Computed values

We ran DFT-r2SCAN on silicon ditelluride (I-42d) and found that its computed bandgap is 1.36 eV.

When NiAs-type niobium monosulfide (optimized from the NiAs prototype) is calculated with DFT-HSE06, the computed bandgap is 0.00 eV.

We ran DFT-HSE06 on ScGa3N3As (P3m1) and found that its computed bandgap is 0.00 eV.

We ran optB88-vdW on RuCuAl2 (Fm-3m) and found that its computed bandgap is 0.00 eV.

When ordered Cs0.75Rb0.25Br (Cmmm) (+2% [001] uniaxial strain) is calculated with DFT-HSE06, the computed bandgap is 5.41 eV.

When KAlSi (P-6m2) is calculated with DFT-HSE06, the computed bandgap is 0.61 eV.

We ran DFT-HSE06 on orthorhombic nickel germanide (-1% [001] uniaxial strain) and found that its computed bandgap is 0.00 eV.

We ran GW (G0W0 from PBE) on Sr4O3 (P-43m) and found that its computed bandgap is 0.74 eV.

When MoGaO3 (P21/m) is calculated with PBEsol+DMFT (remark: not the ground state), the computed bandgap is 1.62 eV.

When TiPb (Cmcm) is calculated with HISS, the computed bandgap is 0.00 eV.

We ran revPBE0+SOC on KNaCdSnS4 (I-4) and found that its computed bandgap is 3.83 eV.

We ran DD-r2SCANH on magnesium orthotitanate (P-3m1) and found that its computed bandgap is 7.63 eV.

We ran DD-r2SCANH on Cd2GeSe4 (I-42m) and found that its computed bandgap is 2.70 eV.

Experiment gives MoN (Fm-3m) a band gap of 0 eV (B1, a metal, no gap). We ran DFT-r2SCAN on B1-molybdenum mononitride and found that its computed bandgap is 0.00 eV.

When PoCl (C2/m) ((001)-plane biaxial strain: +0.75%) is calculated with rVV10, the computed bandgap is 0.23 eV.

When GaAuBi2 (R3m) (3 GPa) is calculated with r2SCAN+D4, the computed bandgap is 0.00 eV.